transition-state theory on r2SCAN+rVV10 predicts that the reaction O-H* + HfCl4 → O-HfCl3* + HCl at a full inhibitor layer of isopropanol (bound by iPrOH + OH* → C3H7O* + H2O; 5.0 per nm²) on amorphous HfO2 surface bearing 6.7 OH groups per nm² (1.19 nm² surface unit cell, gas-phase pressure of 10 Pa) (remark: not checked against measurements; from a constrained structure, not a true saddle; includes a rearrangement of the surface; one patch of a glass that a learned potential made; other bonds change too; with estimated vibrations) has a log10 of the net rate per site in s⁻¹, ignoring competing reactions (150 °C) of -22.6, a log10 of the net rate per site in s⁻¹, ignoring competing reactions (250 °C) of -18.6 and a log10 of the net rate per site in s⁻¹, ignoring competing reactions (350 °C) of -15.8.